First-principles data

the reactant complex of the gas-phase ligand exchange Ru(acac)2(CO)2 + AlCl3 → Ru(acac)Cl(CO)2 + Al(acac)Cl2, singlet; acac: acetylacetonate by r2SCAN-D4//ωB97X-D3(BJ) (remark: not checked against measurements) → enthalpy at 298 K relative to the separated reactants -129.5 kJ/mol
HF-induced splitting of Ge(SiH3)3-OH (SiGe model cluster) at its Ge–O bond with H3O⁺ as co-reactant under aqueous conditions, 3 further explicit waters, etchant at 1 mol/L, its parts already together, associative path by r2SCAN-D4/SMD//B3LYP-D4 (remark: this method missed its lab check; the change with temperature is unreliable; rough, as its top isn't a saddle) → log10 of the Eyring rate per bond in s⁻¹ (80 °C, 1 mol/L of preassociated etchant) 5.6
c-Si, complex formed by a substitutional C atom and a substitutional Bi atom, in its lowest form at each charge by r2SCAN meta-GGA → relaxation volume (charge -1, Fermi level at the valence band top) -6.4 Å³, relaxation volume (charge -1, Fermi level at the conduction band bottom) -3.6 Å³, slope of the formation energy with tensile biaxial strain in the (001) plane (charge -1, Fermi level at the valence band top) 49 meV/%, slope of the formation energy with tensile strain under uniaxial stress along [110] (charge -1, Fermi level at the valence band top, minimum over orientations) -38 meV/%, slope of the formation energy with tensile strain under uniaxial stress along [110] (charge -1, Fermi level at the valence band top, maximum over orientations) 85 meV/%
gaseous ZrCp(NMe2)3, name: (cyclopentadienyl)tris(dimethylamido)zirconium by binary-encounter-Bethe (BEB) theory on G0W0 levels//ωB97X-D3(BJ) (remark: not checked against measurements) → total electron-impact ionization cross section at 8 eV 0.163 Å², total electron-impact ionization cross section at 10 eV 1.76 Å², total electron-impact ionization cross section at 12 eV 3.96 Å², total electron-impact ionization cross section at 15 eV 8.54 Å², total electron-impact ionization cross section at 20 eV 18.2 Å², total electron-impact ionization cross section at 30 eV 31.8 Å²